Calculated properties

Within SCAN+rVV10, Ag3PTe2S2 [Pc, monoclinic] (remark: doubtful: it includes the strain energy of another functional's geometry) is found to have an E_mix (ref. Ag3PS4 and Ag3PTe4, both Pmn21) of 22.37 meV atom⁻¹.